Task: estimate the r2SCAN meta-GGA result for Si at the Al position next to a vacancy on the N sublattice in aluminum nitride (net spin 1 μB at charge -1 and 0 μB at charge -2, in a metastable form at charge -2) (remark: one charge is never the lowest (negative U); this method missed its lab check).
Answer: transition level above valence band (-1/-2) 4.83 eV and transition level below conduction band (-1/-2) 0.07 eV

Task: estimate the HISS result for Hg at the Ti position in rutile (titanium dioxide) (net spin 0 μB at charge +2 and 1 μB at charge +1) (remark: one charge is never the lowest (negative U); depends on the cell's size; such barriers missed their lab check, and real ones can be far lower).
Answer: classical capture barrier from the configuration-coordinate curves (electron capture at charge +2) 0.52 eV and Marcus capture barrier (electron capture at charge +2) 0.63 eV

Task: estimate the r2SCAN meta-GGA result for Si at the Ga position next to Zn at the Ga position in monoclinic gallium oxide (charge 0, at a 4-fold site of Ga, C1 symmetry, local vibrational mode: the 3rd highest of 4, mainly a stretch of O-Si) (remark: may lie within the host's longitudinal optical band).
Answer: share of the mode's kinetic energy (on an O 1.66 Å from the defect's Si) 0.53, share of the mode's kinetic energy (on the defect's Si) 0.29, share of the mode's kinetic energy (on an O 1.62 Å from the defect's Si) 0.03 and share of the mode's kinetic energy (on an O 1.67 Å from the defect's Si) 0.02

Task: estimate the PBEsol ΔSCF on HSE06 geometries result for a Si atom (bonded to 2 Si at 2.33 to 2.35 Å and 2 Ge at 2.39 to 2.42 Å; 3.9 Å from the defect's centre; 4.8 Å into the Si0.5Ge0.5 from the interface) at a Si vacancy (charge 0; 7.7 Å into the Si0.5Ge0.5 from the interface) in a stack of heteroepitaxial Si₀.₅Ge₀.₅ on Si(001) constrained to the substrate's in-plane lattice constant (remark: atoms' shifts narrowly missed their lab check; one small model of the interface; the frozen core made Si's shifts 12% too large in test molecules).
Answer: core-level Si 2p binding-energy shift (relative to the same atom without the defect) -0.17 eV, initial-state part of the Si 2p shift (relative to the same atom without the defect) -0.09 eV and final-state (screening) part of the Si 2p shift (relative to the same atom without the defect) -0.08 eV

Task: estimate the DFT-LDA result for layered hexagonal (held flat) AlN with Zn on 8.33% of the cation sites and Ti on 8.33% of the cation sites (clamped to the wurtzite phase's (0001) plane at 0% biaxial strain, one quasi-random Al40Zn4Ti4N48 cell) (remark: not checked against measurements).
Answer: energy relative to the wurtzite film 323.7 meV per formula unit

Task: estimate the TASK on r2SCAN geometries result for InSb (F-43m) with C on 1.56% of the Sb sites (2.3×10²⁰ cm⁻³) (periodic array of neutral dopants, at the undoped r2SCAN+rVV10 lattice, no spin-orbit coupling) (remark: not checked against measurements).
Answer: band velocity relative to the undoped band's (corrected for the array's band folding, at the Fermi surface) 0.98, spectral weight kept by the unfolded band (at the Fermi surface) 98 %, share of the band on C (at the Fermi surface) 0.5 % and share of the band on the replaced atom before doping (at the Fermi surface) 1.3 %

Q: What does PBEsol at r2SCAN's lattice give for Cl at the S position next to interstitial H in zinc-blende ZnS (charge 0, C2v symmetry, local vibrational mode: the 3rd highest of 4, a bend or wag of H across its bonds to Zn and Zn)?
A: The harmonic wavenumber (64-site cell, one k-point) is 641 cm-1.

Task: estimate the r2SCAN meta-GGA result for C at the Si position next to Ge at the Si position in α-quartz silica (P3₂21, trigonal) (net spin 1 μB at charge +1 and 0 μB at charge 0) (remark: one vibration describes it poorly; from an extrapolated curve; such barriers missed their lab check, and real ones can be far lower).
Answer: classical capture barrier from the configuration-coordinate curves (hole capture at charge 0) 0.78 eV and Marcus capture barrier (hole capture at charge 0) 0.52 eV

Q: What does r2SCAN + T-matrix and Boltzmann transport give for Sn at the Sb position in gallium antimonide (charge -1, no free-carrier scattering, 1e20 defects/cm³) (remark: this method missed its lab check on dopants that give free carriers; the defect's scattering is probably a little low)?
A: The lattice thermal conductivity at 300 K (free paths limited by boundaries to 20 nm) is 4.31 W/(m K), the lattice thermal conductivity at 300 K (free paths limited by boundaries to 100 nm) is 9.93 W/(m K) and the lattice thermal conductivity at 300 K (free paths limited by boundaries to 1000 nm) is 20.9 W/(m K).

Task: estimate the PBEsol on HSE06 geometries result for antisite C on the Si sublattice next to interstitial H in zinc-blende silicon carbide (3C polytype, charge 0, spin 1/2, about C3v symmetry, nucleus: C with 4 Si at 1.88 to 1.89 Å, 5.07 Å from the atom with the most spin).
Answer: isotropic ¹³C hyperfine coupling a 13.0 MHz, axial ¹³C hyperfine coupling b (A∥ = a + 2b) 0.18 MHz and net spin on the atom (in its Voronoi cell) 0.003 electrons

Task: estimate the r2SCAN on r2SCAN+rVV10 geometries result for a C atom (bonded to O and 2 C, and to O of the surface) of intact adsorbed hexafluoroacetylacetone (enol) on clean (111) facet of bixbyite-structured In₂O₃ (coverage 0.56 per nm²).
Answer: Bader charge of C (ground state) 1.04 e, Bader charge of C (with the core hole, counting its charge) -0.06 e and adsorbate's gain of Bader electrons with the core hole (which overstates the charge transfer) 0.67

Task: estimate the r2SCAN meta-GGA result for an In atom (with a share of the trapped electrons; neighbours O at 2.06, 2.21 and 2.33 Å; nearest metal Ga at 2.70 Å; 2.45 Å from the defect) at interstitial H (charge -1; as a hydroxyl; nearest metals Zn at 2.3 Å, Zn at 2.4 Å, In at 2.4 Å, Zn at 2.5 Å and Ga at 3.3 Å) in amorphous In-Ga-Zn oxide (In:Ga:Zn = 2:1:2) (remark: a learned potential made the glass; it may ionize in a larger cell; metals trap two of the electrons, and in HSE06 such forms are almost never as stable as charge +1).
Answer: gain of s electrons in the atom's sphere (relative to the same atom without the defect) 0.29